Simulation summary

Formula	System	Functional	Remark	Thermodynamic transition level (+1/0) with respect to the valence band maximum of orthorhombic HfO₂ [eV]
an O vacancy near the interface of orthorhombic HfO2(100) on amorphous SiO2	4.4 Å into the amorphous SiO2 from interface 1, at a site bonded to 2 Si	TASK	one site in one model; a metastable level in HSE06; the same calculation in HSE06 missed its lab check	3.79